DFT results

Y4AgAl12 (Im-3m) | r2SCAN meta-GGA | nearest neighbours (Ag–Al): 2.62 Å | nearest neighbours (Al–Al): 2.76 Å | nearest neighbours (Y–Al): 3.07 Å
Pd2In (Pnma) | r2SCAN meta-GGA | nearest neighbours (Pd–In): 2.72 Å
CoIrPd (I4mm) | r2SCAN meta-GGA | nearest neighbours (Co–Ir): 2.54 Å | nearest neighbours (Co–Pd): 2.65 Å
Ag5BiS6 (C2/m) | r2SCAN meta-GGA | nearest neighbours (Ag–S): 2.49 Å | nearest neighbours (Bi–S): 2.77 Å
Tl3MoBr2Cl6 (P-1) | r2SCAN+U+rVV10 | nearest neighbours (Mo–Cl): 2.44 Å | nearest neighbours (Tl–Br): 2.55 Å | nearest neighbours (Tl–Cl): 2.81 Å
MgGeSe3 (P2_1/m) | r2SCAN+rVV10 | nearest neighbours (Ge–Se): 2.29 Å | nearest neighbours (Mg–Se): 2.63 Å
Ac3InGa5O14 (P321) | r2SCAN meta-GGA | nearest neighbours (Ga–O): 1.81 Å | nearest neighbours (In–O): 2.15 Å | nearest neighbours (Ac–O): 2.50 Å
HfZr4Zn (P4/mmm) | r2SCAN meta-GGA | nearest neighbours (Zr–Zn): 2.91 Å | nearest neighbours (Hf–Zr): 3.17 Å
Tl2Pt5S6 (P2_1/c) | r2SCAN meta-GGA | nearest neighbours (Pt–S): 2.30 Å | nearest neighbours (Tl–S): 3.09 Å
Pt4AgAu4 (I4/mmm) | r2SCAN meta-GGA | nearest neighbours (Pt–Pt): 2.79 Å | nearest neighbours (Au–Au): 2.83 Å | nearest neighbours (Ag–Au): 2.84 Å
K3SbSeS3 (R3c) | r2SCAN+rVV10 | nearest neighbours (Sb–S): 2.35 Å | nearest neighbours (Sb–Se): 2.49 Å | nearest neighbours (K–S): 3.12 Å
Tl2Hg3Te4 (C2/c) | r2SCAN+rVV10 | nearest neighbours (Hg–Te): 2.68 Å | nearest neighbours (Tl–Te): 3.28 Å